DFT results

Task: estimate the r2SCAN result for SrPt5 intermetallic in #191.
Answer: square root of the c-axis mean-square displacement (MSD) of Sr at 298 K 0.123 Å, rms vibrational amplitude of strontium in a direction perpendicular to c at 298 K 0.083 Å, square root of the c-axis mean-square displacement (MSD) of Pt at 298 K 0.062 Å and rms vibrational amplitude of platinum in a direction perpendicular to c at 298 K 0.078 Å

Q: What does r²SCAN+rVV10 give for Ca2BrClF2 in #99?
A: The square root of the c-axis mean-square displacement (MSD) of Ca at 298 K is 0.117 Å, the rms vibrational amplitude of calcium in a direction perpendicular to c at 298 K is 0.088 Å, the square root of the c-axis mean-square displacement (MSD) of Br at 298 K is 0.108 Å, the rms vibrational amplitude of bromine in a direction perpendicular to c at 298 K is 0.103 Å, the square root of the c-axis mean-square displacement (MSD) of Cl at 298 K is 0.114 Å and the rms vibrational amplitude of chlorine in a direction perpendicular to c at 298 K is 0.108 Å.

Task: estimate the r2SCAN result for HoPS in #62.
Answer: root-mean-square displacement of holmium atoms along a at 298 K 0.069 Å, rms vibrational amplitude of Ho in the b direction at 298 K 0.068 Å, square root of the c-axis mean-square displacement (MSD) of Ho at 298 K 0.079 Å, root-mean-square displacement of phosphorus atoms along a at 298 K 0.084 Å, rms vibrational amplitude of P in the b direction at 298 K 0.080 Å and square root of the c-axis mean-square displacement (MSD) of P at 298 K 0.080 Å

Task: estimate the r²SCAN+rVV10 result for ZnBeTe2 (zinc beryllium telluride) in #8.
Answer: root-mean-square displacement of tellurium atoms along a at 298 K 0.094 Å, rms vibrational amplitude of Te in the b direction at 298 K 0.098 Å and square root of the c-axis mean-square displacement (MSD) of Te at 298 K 0.097 Å

Q: What does r²SCAN+rVV10 give for HgNH2Cl in #51?
A: The root-mean-square displacement of hydrogen atoms along a at 298 K is 0.209 Å, the rms vibrational amplitude of H in the b direction at 298 K is 0.201 Å, the square root of the c-axis mean-square displacement (MSD) of H at 298 K is 0.196 Å, the root-mean-square displacement of chlorine atoms along a at 298 K is 0.178 Å, the rms vibrational amplitude of Cl in the b direction at 298 K is 0.142 Å and the square root of the c-axis mean-square displacement (MSD) of Cl at 298 K is 0.149 Å.

Task: estimate the r²SCAN+U result for LiMnO5As in #2.
Answer: root-mean-square displacement of lithium atoms along a at 298 K 0.112 Å, rms vibrational amplitude of Li in the b direction at 298 K 0.125 Å, square root of the c-axis mean-square displacement (MSD) of Li at 298 K 0.138 Å, root-mean-square displacement of manganese atoms along a at 298 K 0.060 Å, rms vibrational amplitude of Mn in the b direction at 298 K 0.060 Å and square root of the c-axis mean-square displacement (MSD) of Mn at 298 K 0.055 Å

Q: What does r2SCAN give for Bi2TmO4I in #123?
A: The square root of the c-axis mean-square displacement (MSD) of Tm at 298 K is 0.088 Å, the rms vibrational amplitude of thulium in a direction perpendicular to c at 298 K is 0.071 Å, the square root of the c-axis mean-square displacement (MSD) of Bi at 298 K is 0.077 Å, the rms vibrational amplitude of bismuth in a direction perpendicular to c at 298 K is 0.073 Å, the square root of the c-axis mean-square displacement (MSD) of O at 298 K is 0.095 Å and the rms vibrational amplitude of oxygen in a direction perpendicular to c at 298 K is 0.080 Å.

Task: estimate the r²SCAN+rVV10 result for YMgScSe4 (yttrium magnesium scandium selenide) in #74.
Answer: root-mean-square displacement of yttrium atoms along a at 298 K 0.111 Å, rms vibrational amplitude of Y in the b direction at 298 K 0.099 Å, square root of the c-axis mean-square displacement (MSD) of Y at 298 K 0.107 Å, root-mean-square displacement of magnesium atoms along a at 298 K 0.108 Å, rms vibrational amplitude of Mg in the b direction at 298 K 0.112 Å and square root of the c-axis mean-square displacement (MSD) of Mg at 298 K 0.109 Å

Task: estimate the r²SCAN+U result for MgMn2O4 (magnesium manganese oxide) in #74.
Answer: root-mean-square displacement of magnesium atoms along a at 298 K 0.071 Å, rms vibrational amplitude of Mg in the b direction at 298 K 0.069 Å, square root of the c-axis mean-square displacement (MSD) of Mg at 298 K 0.073 Å, root-mean-square displacement of manganese atoms along a at 298 K 0.063 Å, rms vibrational amplitude of Mn in the b direction at 298 K 0.070 Å and square root of the c-axis mean-square displacement (MSD) of Mn at 298 K 0.064 Å

Task: estimate the r2SCAN result for orthorhombic CoSe2 in #58.
Answer: root-mean-square displacement of cobalt atoms along a at 298 K 0.071 Å, rms vibrational amplitude of Co in the b direction at 298 K 0.070 Å, square root of the c-axis mean-square displacement (MSD) of Co at 298 K 0.073 Å, root-mean-square displacement of selenium atoms along a at 298 K 0.072 Å, rms vibrational amplitude of Se in the b direction at 298 K 0.069 Å and square root of the c-axis mean-square displacement (MSD) of Se at 298 K 0.075 Å

Task: estimate the r2SCAN result for ScCrN2 in R-3m.
Answer: square root of the c-axis mean-square displacement (MSD) of Sc at 298 K 0.058 Å, rms vibrational amplitude of scandium in a direction perpendicular to c at 298 K 0.051 Å, square root of the c-axis mean-square displacement (MSD) of Cr at 298 K 0.050 Å, rms vibrational amplitude of chromium in a direction perpendicular to c at 298 K 0.054 Å, square root of the c-axis mean-square displacement (MSD) of N at 298 K 0.058 Å and rms vibrational amplitude of nitrogen in a direction perpendicular to c at 298 K 0.057 Å

Task: estimate the r2SCAN result for ZrSnO4 (zirconium tin oxide) in #15.
Answer: root-mean-square displacement of oxygen atoms along a at 298 K 0.074 Å, rms vibrational amplitude of O in the b direction at 298 K 0.072 Å and square root of the c-axis mean-square displacement (MSD) of O at 298 K 0.076 Å

Task: estimate the r2SCAN result for CuAlHfS4 (copper aluminum hafnium sulfide) in #74.
Answer: root-mean-square displacement of copper atoms along a at 298 K 0.105 Å, rms vibrational amplitude of Cu in the b direction at 298 K 0.107 Å, square root of the c-axis mean-square displacement (MSD) of Cu at 298 K 0.109 Å, root-mean-square displacement of aluminum atoms along a at 298 K 0.085 Å, rms vibrational amplitude of Al in the b direction at 298 K 0.092 Å and square root of the c-axis mean-square displacement (MSD) of Al at 298 K 0.104 Å

Task: estimate the r2SCAN result for Ta5Ge3 (tantalum germanide) in #140.
Answer: square root of the c-axis mean-square displacement (MSD) of Ta at 298 K 0.060 Å, rms vibrational amplitude of tantalum in a direction perpendicular to c at 298 K 0.057 Å, square root of the c-axis mean-square displacement (MSD) of Ge at 298 K 0.065 Å and rms vibrational amplitude of germanium in a direction perpendicular to c at 298 K 0.056 Å

Q: What does r2SCAN give for Mg3(BO3)2 in Pnnm?
A: The root-mean-square displacement of magnesium atoms along a at 298 K is 0.070 Å, the rms vibrational amplitude of Mg in the b direction at 298 K is 0.070 Å, the square root of the c-axis mean-square displacement (MSD) of Mg at 298 K is 0.073 Å, the root-mean-square displacement of boron atoms along a at 298 K is 0.061 Å, the rms vibrational amplitude of B in the b direction at 298 K is 0.070 Å and the square root of the c-axis mean-square displacement (MSD) of B at 298 K is 0.067 Å.

Q: What does r2SCAN give for delafossite RhCuO2?
A: The square root of the c-axis mean-square displacement (MSD) of Cu at 298 K is 0.066 Å, the rms vibrational amplitude of copper in a direction perpendicular to c at 298 K is 0.122 Å, the square root of the c-axis mean-square displacement (MSD) of Rh at 298 K is 0.064 Å, the rms vibrational amplitude of rhodium in a direction perpendicular to c at 298 K is 0.056 Å, the square root of the c-axis mean-square displacement (MSD) of O at 298 K is 0.070 Å and the rms vibrational amplitude of oxygen in a direction perpendicular to c at 298 K is 0.073 Å.

Q: What does r2SCAN give for BaAg2Hg2O4 (barium silver mercury oxide) in #125?
A: The square root of the c-axis mean-square displacement (MSD) of O at 298 K is 0.116 Å and the rms vibrational amplitude of oxygen in a direction perpendicular to c at 298 K is 0.129 Å.

Q: What does r2SCAN give for olivine-type ScLiSiO4?
A: The root-mean-square displacement of lithium atoms along a at 298 K is 0.144 Å, the rms vibrational amplitude of Li in the b direction at 298 K is 0.126 Å, the square root of the c-axis mean-square displacement (MSD) of Li at 298 K is 0.121 Å, the root-mean-square displacement of scandium atoms along a at 298 K is 0.063 Å, the rms vibrational amplitude of Sc in the b direction at 298 K is 0.064 Å and the square root of the c-axis mean-square displacement (MSD) of Sc at 298 K is 0.067 Å.

Task: estimate the r²SCAN+U result for ScGa2MoO6 (scandium gallium molybdenum oxide) in #15.
Answer: root-mean-square displacement of scandium atoms along a at 298 K 0.080 Å, rms vibrational amplitude of Sc in the b direction at 298 K 0.064 Å, square root of the c-axis mean-square displacement (MSD) of Sc at 298 K 0.062 Å, root-mean-square displacement of gallium atoms along a at 298 K 0.065 Å, rms vibrational amplitude of Ga in the b direction at 298 K 0.069 Å and square root of the c-axis mean-square displacement (MSD) of Ga at 298 K 0.064 Å

Q: What does r2SCAN give for ScBiTeO6 in #163?
A: The square root of the c-axis mean-square displacement (MSD) of Bi at 298 K is 0.078 Å, the rms vibrational amplitude of bismuth in a direction perpendicular to c at 298 K is 0.085 Å, the square root of the c-axis mean-square displacement (MSD) of Sc at 298 K is 0.096 Å, the rms vibrational amplitude of scandium in a direction perpendicular to c at 298 K is 0.065 Å, the square root of the c-axis mean-square displacement (MSD) of Te at 298 K is 0.067 Å and the rms vibrational amplitude of tellurium in a direction perpendicular to c at 298 K is 0.057 Å.

Q: What does r2SCAN give for ThCr2Si2-type Co2LaP2 in #139?
A: The square root of the c-axis mean-square displacement (MSD) of La at 298 K is 0.083 Å, the rms vibrational amplitude of lanthanum in a direction perpendicular to c at 298 K is 0.075 Å, the square root of the c-axis mean-square displacement (MSD) of Co at 298 K is 0.088 Å, the rms vibrational amplitude of cobalt in a direction perpendicular to c at 298 K is 0.066 Å, the square root of the c-axis mean-square displacement (MSD) of P at 298 K is 0.081 Å and the rms vibrational amplitude of phosphorus in a direction perpendicular to c at 298 K is 0.071 Å.

Q: What does r2SCAN give for TbMoB4 (terbium molybdenum boride) in #55?
A: The root-mean-square displacement of boron atoms along a at 298 K is 0.059 Å, the rms vibrational amplitude of B in the b direction at 298 K is 0.058 Å and the square root of the c-axis mean-square displacement (MSD) of B at 298 K is 0.063 Å.

Task: estimate the r2SCAN result for NdHo3S6 in P21/m.
Answer: root-mean-square displacement of neodymium atoms along a at 298 K 0.082 Å, rms vibrational amplitude of Nd in the b direction at 298 K 0.076 Å, square root of the c-axis mean-square displacement (MSD) of Nd at 298 K 0.084 Å, root-mean-square displacement of holmium atoms along a at 298 K 0.088 Å, rms vibrational amplitude of Ho in the b direction at 298 K 0.082 Å and square root of the c-axis mean-square displacement (MSD) of Ho at 298 K 0.084 Å

Task: estimate the r²SCAN+rVV10 result for Sr3SeS2 in P-3m1.
Answer: square root of the c-axis mean-square displacement (MSD) of Sr at 298 K 0.092 Å, rms vibrational amplitude of strontium in a direction perpendicular to c at 298 K 0.092 Å, square root of the c-axis mean-square displacement (MSD) of Se at 298 K 0.092 Å, rms vibrational amplitude of selenium in a direction perpendicular to c at 298 K 0.093 Å, square root of the c-axis mean-square displacement (MSD) of S at 298 K 0.094 Å and rms vibrational amplitude of sulfur in a direction perpendicular to c at 298 K 0.093 Å

Task: estimate the r2SCAN result for NaSr2AlP3 (sodium strontium aluminum phosphide) in #12.
Answer: root-mean-square displacement of sodium atoms along a at 298 K 0.179 Å, rms vibrational amplitude of Na in the b direction at 298 K 0.112 Å, square root of the c-axis mean-square displacement (MSD) of Na at 298 K 0.195 Å, root-mean-square displacement of strontium atoms along a at 298 K 0.107 Å, rms vibrational amplitude of Sr in the b direction at 298 K 0.109 Å and square root of the c-axis mean-square displacement (MSD) of Sr at 298 K 0.095 Å

Q: What does r²SCAN+rVV10 give for Ag2ReCl6 in R-3?
A: The square root of the c-axis mean-square displacement (MSD) of Ag at 298 K is 0.436 Å, the rms vibrational amplitude of silver in a direction perpendicular to c at 298 K is 0.171 Å, the square root of the c-axis mean-square displacement (MSD) of Re at 298 K is 0.132 Å, the rms vibrational amplitude of rhenium in a direction perpendicular to c at 298 K is 0.124 Å, the square root of the c-axis mean-square displacement (MSD) of Cl at 298 K is 0.170 Å and the rms vibrational amplitude of chlorine in a direction perpendicular to c at 298 K is 0.154 Å.

Task: estimate the r2SCAN result for BaNdInO4 (barium neodymium indium oxide) in #14.
Answer: root-mean-square displacement of barium atoms along a at 298 K 0.092 Å, rms vibrational amplitude of Ba in the b direction at 298 K 0.092 Å, square root of the c-axis mean-square displacement (MSD) of Ba at 298 K 0.099 Å, root-mean-square displacement of neodymium atoms along a at 298 K 0.072 Å, rms vibrational amplitude of Nd in the b direction at 298 K 0.070 Å and square root of the c-axis mean-square displacement (MSD) of Nd at 298 K 0.086 Å

Q: What does r2SCAN give for GdLu7O12 (gadolinium lutetium oxide) in #24?
A: The root-mean-square displacement of oxygen atoms along a at 298 K is 0.072 Å, the rms vibrational amplitude of O in the b direction at 298 K is 0.072 Å and the square root of the c-axis mean-square displacement (MSD) of O at 298 K is 0.072 Å.

Q: What does r²SCAN+rVV10 give for ordered BaTe0.2S0.8 in #12?
A: The root-mean-square displacement of barium atoms along a at 298 K is 0.103 Å, the rms vibrational amplitude of Ba in the b direction at 298 K is 0.101 Å, the square root of the c-axis mean-square displacement (MSD) of Ba at 298 K is 0.103 Å, the root-mean-square displacement of tellurium atoms along a at 298 K is 0.103 Å, the rms vibrational amplitude of Te in the b direction at 298 K is 0.104 Å and the square root of the c-axis mean-square displacement (MSD) of Te at 298 K is 0.100 Å.

Q: What does r2SCAN give for GaNaGe2O6 in #15?
A: The root-mean-square displacement of sodium atoms along a at 298 K is 0.132 Å, the rms vibrational amplitude of Na in the b direction at 298 K is 0.099 Å, the square root of the c-axis mean-square displacement (MSD) of Na at 298 K is 0.118 Å, the root-mean-square displacement of gallium atoms along a at 298 K is 0.069 Å, the rms vibrational amplitude of Ga in the b direction at 298 K is 0.072 Å and the square root of the c-axis mean-square displacement (MSD) of Ga at 298 K is 0.069 Å.

Q: What does r2SCAN give for Ca2BiScO6 (calcium bismuth scandium oxide) in #14?
A: The root-mean-square displacement of calcium atoms along a at 298 K is 0.083 Å, the rms vibrational amplitude of Ca in the b direction at 298 K is 0.079 Å, the square root of the c-axis mean-square displacement (MSD) of Ca at 298 K is 0.090 Å, the root-mean-square displacement of bismuth atoms along a at 298 K is 0.056 Å, the rms vibrational amplitude of Bi in the b direction at 298 K is 0.054 Å and the square root of the c-axis mean-square displacement (MSD) of Bi at 298 K is 0.056 Å.

Task: estimate the r²SCAN+rVV10 result for CrPSeS3 in #12.
Answer: root-mean-square displacement of chromium atoms along a at 298 K 0.082 Å, rms vibrational amplitude of Cr in the b direction at 298 K 0.087 Å, square root of the c-axis mean-square displacement (MSD) of Cr at 298 K 0.113 Å, root-mean-square displacement of phosphorus atoms along a at 298 K 0.081 Å, rms vibrational amplitude of P in the b direction at 298 K 0.095 Å and square root of the c-axis mean-square displacement (MSD) of P at 298 K 0.110 Å